Simulation summary

Ge incorporated on the Zr sublattice (Ge(Zr)) in baddeleyite (zirconia) (charge -1, spin 1/2, about C1 symmetry, nucleus: Zr with 7 O at 2.04 to 2.28 Å, 3.65 Å from the atom with the most spin) was studied in DD-PBE0 on HSE06 geometries (remark: this charge is never the stable one), where its C_Q(⁹¹Zr) equals -21.8 MHz and its atomic spin population (Voronoi partitioning) equals 0.011 electrons.